Simulation summary

At the rev-vdW-DF2 level, a 4-atom Sn cluster on monolayer 1T-HfS2 (lowest form found, unreacted with the surface) (remark: the same calculation in r2SCAN+rVV10 missed its lab check) shows a cluster binding energy per atom vs. separated adatoms on the surface (positive = bound) of 0.39 eV, an adatom detachment energy (one atom, final state an isolated adatom) of 1.13 eV and an E_2 + E_2 − E_N (adsorbed clusters, N the total number of atoms) of 1.94 eV.
According to DFT (PBEsol), a 5-atom bismuth cluster on the bare (0001) face of β-Si3N4 (best structure from the search, no reaction with the substrate) (remark: the same calculation in r2SCAN+rVV10 missed its lab check; the surface is metastable, as it has a lower form) has a cluster binding energy per atom vs. separated adatoms on the surface (positive = bound) of 0.68 eV, an adatom detachment energy (one atom, final state an isolated adatom) of 0.12 eV, an average binding energy per atom of the supported cluster, free-atom reference (positive = bound) of 3.76 eV and an E_3 + E_2 − E_N (adsorbed clusters, N the total number of atoms) of -0.16 eV.
At the RPBE level, a cluster of 2 Sb atoms on the clean W termination of WC(0001) (best structure from the search, no reaction with the substrate) (remark: the same calculation in r2SCAN+rVV10 missed its lab check) shows a cluster binding energy per atom vs. separated adatoms on the surface (positive = bound) of -0.03 eV, an adatom detachment energy (one atom, final state an isolated adatom) of -0.05 eV and an average binding energy per atom of the supported cluster, free-atom reference (positive = bound) of 3.82 eV.
At the rev-vdW-DF2 level, a 6-atom Ni cluster on bare AlN(10-10) (lowest form found, unreacted with the surface) (remark: the same calculation in r2SCAN+rVV10 missed its lab check) shows a cluster binding energy per atom vs. separated adatoms on the surface (positive = bound) of 0.81 eV and an adatom detachment energy (one atom, final state an isolated adatom) of 0.88 eV.
At the r²SCAN+rVV10 level, Mg_2 on α-Al2O3(0001) with 15.3 μ-OH per nm² (hydroxylated surface) (best structure from the search, no reaction with the substrate) (remark: this method missed its lab check) shows a cluster binding energy per atom vs. separated adatoms on the surface (positive = bound) of -0.03 eV, an adatom detachment energy (one atom, final state an isolated adatom) of -0.06 eV, a ΔE per atom relative to bulk metal of 1.32 eV and an average binding energy per atom of the supported cluster, free-atom reference (positive = bound) of 0.50 eV.
According to rev-vdW-DF2, In_6 on fully CH3-terminated Si(111) (one CH3 on each top Si atom) (best structure from the search, no reaction with the substrate) (remark: the same calculation in r2SCAN+rVV10 missed its lab check) has a cluster binding energy per atom vs. separated adatoms on the surface (positive = bound) of 1.35 eV, an adatom detachment energy (one atom, final state an isolated adatom) of 2.08 eV, an average binding energy per atom of the supported cluster, free-atom reference (positive = bound) of 1.60 eV, an E_4 + E_2 − E_N (adsorbed clusters, N the total number of atoms) of 2.47 eV and an E_3 + E_3 − E_N (adsorbed clusters, N the total number of atoms) of 2.96 eV.
According to RPBE, a 2-atom Sn cluster on bare NiAl(110) (lowest form found, unreacted with the surface) (remark: the same calculation in r2SCAN+rVV10 missed its lab check) has a cluster binding energy per atom vs. separated adatoms on the surface (positive = bound) of 0.11 eV, an adatom detachment energy (one atom, final state an isolated adatom) of 0.21 eV and an average binding energy per atom of the supported cluster, free-atom reference (positive = bound) of 3.23 eV.
According to DFT (PBEsol), W_2 on unpassivated Ge(100) p(2×2) (buckled-dimer reconstruction) (most stable structure found, including reactions with the surface) (remark: the same calculation in r2SCAN+rVV10 missed its lab check; may include a change of the surface itself; an atom lies within the surface; the lowest form lies wholly beneath the top layer; it reacts with the surface, and a lower structure may well be missing) has a cluster binding energy per atom vs. separated adatoms on the surface (positive = bound) of -0.23 eV and a ΔE per atom relative to bulk metal of 1.72 eV.
According to r²SCAN+rVV10, zinc cluster (n = 2) on a bare RuAl(110) substrate (best structure from the search, no reaction with the substrate) (remark: this method missed its lab check; the program warned about an electronic state; the slab's magnetism may be an artefact) has a cluster binding energy per atom vs. separated adatoms on the surface (positive = bound) of 0.13 eV, an adatom detachment energy (one atom, final state an isolated adatom) of 0.26 eV, a ΔE per atom relative to bulk metal of -0.43 eV and an average binding energy per atom of the supported cluster, free-atom reference (positive = bound) of 2.12 eV.
At the RPBE level, a 3-atom Zn cluster on TiN(111) capped by 1 ML O occupying the N sites of the following layer (best structure from the search, no reaction with the substrate) (remark: the same calculation in r2SCAN+rVV10 missed its lab check; an idealized termination; the flat form isn't level) shows a cluster binding energy per atom vs. separated adatoms on the surface (positive = bound) of 0.22 eV, an adatom detachment energy (one atom, final state an isolated adatom) of 0.62 eV, a ΔE per atom relative to bulk metal of 0.51 eV and an average binding energy per atom of the supported cluster, free-atom reference (positive = bound) of 0.23 eV.
According to DFT (PBEsol), a 6-atom Mn cluster on hydroxylated monoclinic HfO2(-111), with 2.3 terminal OH and 2.3 bridging OH per nm² (lowest form found, unreacted with the surface) (remark: the same calculation in r2SCAN+rVV10 missed its lab check; rests on an intact structure that is metastable against reacting with the surface) has a cluster binding energy per atom vs. separated adatoms on the surface (positive = bound) of 1.10 eV and an average binding energy per atom of the supported cluster, free-atom reference (positive = bound) of 2.47 eV.
According to r²SCAN+rVV10, Bi_4 on θ-TaN(0001) terminated by 1 ML NH at the next N sites (best structure from the search, no reaction with the substrate) (remark: this method missed its lab check; the intact adatom is only metastable; the program warned about an electronic state; the slab's magnetism may be an artefact; an idealized termination) has a cluster binding energy per atom vs. separated adatoms on the surface (positive = bound) of 1.71 eV and an adatom detachment energy (one atom, final state an isolated adatom) of 2.89 eV.
At the DFT (PBEsol) level, a cluster of 3 Sn atoms on W(110) precovered with 0.5 ML of O at threefold sites in a (2×1) pattern (best structure from the search, no reaction with the substrate) (remark: the same calculation in r2SCAN+rVV10 missed its lab check) shows a cluster binding energy per atom vs. separated adatoms on the surface (positive = bound) of 0.01 eV and an adatom detachment energy (one atom, final state an isolated adatom) of -0.05 eV.